Simulation summary

[PBEsol] Sr₄Ca₂SnGeSe₈ (C2/m, #12): mean atomic volume = 27.4 Å3/atom
[r2SCAN] Cd₃STe₂ (Imm2, #44), -3% biaxial strain in the (001) plane (remark: doubtful): reciprocal of the direction-averaged inverse hole effective mass = 0.225 m0
[r2SCAN] CaCrCoC₂ (I4̄m2, #119): D_calc = 4.736 g/cm3, mean nearest-neighbor separation = 2.148 angstrom, a = 3.510 angstrom, lattice parameter c = 9.962 angstrom, ⟨dNN⟩ (Cr site, 4-fold coordination) = 1.938 angstrom
[vdW-DF2] Hf₂ZrNbS₈ (P3m1, #156): computed VBM–CBM gap = 0.00 eV
[HSE06] Zr₂TiCo₂Si₃ (Cmc2₁, #36), +2% biaxial strain in the (001) plane: computed VBM–CBM gap = 0.00 eV
[HSE06] In2O3 (C2/m), at 2 GPa: computed VBM–CBM gap = 2.10 eV [measured: In2O3 (cubic, Ia-3) at ambient pressure: band gap 2.8 eV]
[WC] PdHgF₆ (R3̄, #148): lowest ω_opt(Γ) (< 0 if imaginary) = 101.2 cm-1
[LDA] WTaMoNi₅ (Cm, #8) (remark: doubtful: it includes the strain energy of another functional's geometry): heat of formation = -0.06 eV/atom
[PBEsol] ZnSb₂O₆ (P3̄1m, #162) (remark: without LO-TO splitting): highest phonon wavenumber at q = 0 (without LO–TO splitting) = 635 cm-1
[HISS] Cr₇Ge (Pm3̄, #200), +2% biaxial strain in the (111) plane, other dimensions held: average DOS within approximately ±0.2 eV of the Fermi level = 0.494 states/eV per atom, ΔE vs. the undeformed cell = 15.24 meV atom⁻¹, mean in-plane stress σ∥ (positive = tensile) = 10.23 GPa
[HSE06+D3] C6H11NSe5 (P1), at 8 GPa: longest H bond length in the first coordination shell = 1.507 angstrom, volumetric strain = -25.54 %
[r2SCAN+rVV10] CuSiO₃ (Pmma, #51), -2.4% biaxial strain in the (001) plane (remark: not the ground state): magnetic moment = 0.20 μ_B/atom